Simulation summary

formula  system  theory  remark  surface density of contacts between the film's O and the electrode's Mo [per nm²]  closest O(film)···Mo(electrode) contact [angstrom]  average O(film)–Mo(electrode) bond length [angstrom]  surface density of contacts between the film's Zr and the electrode's Mo [per nm²]  closest Zr(film)···Mo(electrode) contact [angstrom]  average Zr(film)–Mo(electrode) bond length [angstrom]
ferroelectric Pca2_1 Hf<sub>0.5</sub>Zr<sub>0.5</sub>O<sub>2</sub>(001) film sandwiched between Mo(110) electrodes under short-circuit conditions  8 cation planes thick, ordered alloy, bcc Mo strained to fit the film, abrupt single-domain model, polarization counted from cubic fluorite, with 1 O removed for each outermost cation at its top interface, polarized toward the top interface, at the interface that the polarization points away from  r²SCAN+rVV10  not checked against measurements  18.9  2.08  2.19  13.9  2.92  3.37